Calculated properties

HfSnGeSiO$_8$ (C2) by RPBE (remark: doubtful: it includes the strain energy of another functional's geometry) → E$_{mix}$ (ref. Sn$_2$GeSiO$_8$ and Hf$_2$GeSiO$_8$, both I$\bar{4}$) -9.135 meV/atom